Q: What does HSE06 give for NaSn30MoSe32 (Cm)?
A: The theoretical band gap is 1.04 eV.

Task: estimate the r²SCAN+rVV10 result for GaAlS3 (R3m).
Answer: volume 19.5 Å³ per atom

Task: estimate the r2SCAN result for ordered CoRuGa0.5Al1.5 (P4/nmm).
Answer: density 7.89 g/cm³, energy above competing phases 15 meV/atom, cohesive energy 5.01 eV/atom and states at Fermi level 0.30 per eV per atom

Task: estimate the r2SCAN result for K3NaO (Pm-3m).
Answer: shear modulus 9 GPa and Young's modulus 22 GPa

Task: estimate the the study of doping limits (r²SCAN+rVV10, against HSE06's band edges) result for NaTl4In5Se10 (R-3m).
Answer: n-type doping limit below the conduction-band bottom -0.30 eV and p-type doping limit above the valence-band top -0.38 eV

Task: estimate the r2SCAN result for Sr2Ru3O12 (C2/c).
Answer: density 4.19 g/cm³ and cohesive energy 4.79 eV/atom

Task: estimate the r2SCAN result for Os4ZnSi3 (P4/mmm).
Answer: formation energy -0.20 eV per atom

Task: estimate the r²SCAN+rVV10 result for CsTlF3 (Fm-3m).
Answer: volume 21.4 Å³ per atom